Simulation summary

formula  system  functional  remark  result
clean copper (111) surface  reaction Co(iPr-amd)2 → C16H33CoN4* + H* (by C-H scission; Co(iPr-amd)2 = bis(N,N'-diisopropylacetamidinato)cobalt), cell footprint 1.48 nm²  optB88-vdW//r2SCAN+rVV10  r2SCAN+rVV10 missed its lab check on barriers  TS energy relative to separated reactants -0.97 eV
clean tungsten (110) surface  reaction Mo(NMe2)4 → Mo(NMe2)3* + NMe2* (Mo(NMe2)4 = tetrakis(dimethylamido)molybdenum) at a full inhibitor layer of aniline (bound by aniline → C6H6N* + ½ H2; 2.7 per nm²), less one molecule per cell,, cell footprint 1.48 nm²  r2SCAN+rVV10  -  Bader charge on the reacting W atom in the transition state 0.36 e; Bader charge on the reacting Mo atom in the transition state 1.45 e; Bader charge on the reacting N atom in the transition state -1.19 e
pristine (100) surface of TiN  MoCl5 adsorbed on a full inhibitor layer of 2,2,6,6-tetramethyl-3,5-heptanedione (enol) (bound by Hthd → C11H19O2* + ½ H2; 1.7 per nm²), cell footprint 1.78 nm²  transition-state theory on rev-vdW-DF2//r2SCAN+rVV10  not checked against measurements; with estimated vibrations  kB T² d ln k_des/dT for molecular desorption at 400 °C 4.58 eV; 250 °C rate constant for desorption as the intact molecule, as log10(k/s⁻¹) -24.8; 400 °C rate constant for desorption as the intact molecule, as log10(k/s⁻¹) -15.0; 550 °C rate constant for desorption as the intact molecule, as log10(k/s⁻¹) -8.8
a-SiO₂ with a surface OH coverage of 4.1 per nm²  reaction O-[C10H23Si]* + MoCl5 → O-MoCl4* + [C10H23Si]Cl at a full inhibitor layer of (dimethylamino)dimethyl(octyl)silane (bound by SiMe2(nOct)(NMe2) + H* → SiC10H23* + C2H7N; 2.8 per nm²), less one molecule per cell,, 1.45 nm² surface unit cell, gas-phase pressure of 10 Pa  transition-state theory on optB88-vdW//r2SCAN+rVV10  not checked against measurements; one patch of a glass that a learned potential made; the reference layer relaxed to a lower form; the slab has a lower form; with estimated vibrations  log10 of the rate constant from the adsorbed state in s⁻¹ at 400 °C -10.2
clean ruthenium (0001) surface  bis(acetylacetonato)dioxomolybdenum adsorbed, 1.57 nm² surface unit cell, gas-phase pressure of 10 Pa  transition-state theory on optB88-vdW//r2SCAN+rVV10  not checked against measurements; a bond of the adsorbed molecule is much longer than in the gas  log10(equilibrium coverage) of the molecularly adsorbed species at 250 °C, as a fraction of sites and with reactions neglected 0.0
a-HfO₂ with a surface OH coverage of 6.7 per nm²  reaction C2F3O2* + H2O → CF3COOH + OH* at a full inhibitor layer of CF3COOH (bound by CF3COOH + OH* → C2O2F3* + H2O; 4.2 per nm²), 1.19 nm² surface unit cell, gas-phase pressure of 10 Pa  transition-state theory on r2SCAN+rVV10  this method missed its lab check on layers' densities and losses; a higher saddle may lie on the way; one patch of a glass that a learned potential made  Arrhenius activation energy for reaction from the adsorbed state (250 °C) 1.56 eV; lg(A/s⁻¹) for the forward reaction of the adsorbed reactant, T = 250 °C 12.6; log10 of the rate constant from the adsorbed state in s⁻¹ at 250 °C -2.4; base-10 logarithm of the reverse rate coefficient in s⁻¹ at 250 °C 11.6; log10 of the reactive uptake coefficient at 250 °C -9.4